Calculated properties

We ran r²SCAN on calcium diffusing by the vacancy mechanism in Mo (molybdenum) (space group #229) (substitutional on the Mo site, paired with V_Mo) and found that its QTAIM charge of Ca in the ground-state configuration is 1.11 e, its Ca magnetic moment in the lowest-energy configuration is 0 μ_B, its relaxation volume in the lowest-energy state is 0.9 Å^3 and its d_min(Ca-Mo) in the lowest-energy configuration is 2.76 Å. When the (Zr_{Ga} + Ca_{Ga}) complex in beta-gallium sesquioxide (space group #12) (charge 0, on the Ga site with 6 O at 1.94 to 2.07 Å, atom: Ca with 6 O at 2.16 to 2.35 Å, part of the defect) is calculated with r²SCAN, the ground-state Bader charge of Ca is 1.55 e.